Computed values

S4Te3Zn7 in R3m, no. 160 was studied in LDA (remark: doubtful: it includes the strain energy of another functional's geometry), where its formation energy per atom equals -0.63 eV atom⁻¹. Within r²SCAN, SnGeO4 in I-4m2 is found to have a formation energy per atom of -1.70 eV atom⁻¹. MgRh6Si4 in P-6m2, no. 187 was studied in GGA-PBEsol, where its formation energy per atom equals -0.86 eV atom⁻¹. LuAu2GaS4 in I-4 was studied in SCAN (remark: doubtful: it includes the strain energy of another functional's geometry), where its formation energy per atom equals -0.78 eV atom⁻¹. Within r²SCAN+rVV10+SOC, Cs4K2Rb2SSe3 in Fmm2, no. 42 (remark: doubtful: it includes the strain energy of another functional's geometry) is found to have a formation energy per atom of -1.26 eV atom⁻¹. Within MACE-MPA-0 (machine-learned potential), AcLaTl2S4 in P2/m is found to have a formation energy per atom of -1.52 eV atom⁻¹. Within GGA-PBEsol, Ag2F5OSb in Imm2, no. 44 is found to have a formation energy per atom of -1.50 eV atom⁻¹. Within vdW-DF3-opt1, As5Ga7Sb2 in I-4m2, no. 119 (remark: doubtful: it includes the strain energy of another functional's geometry) is found to have a formation energy per atom of -0.23 eV atom⁻¹.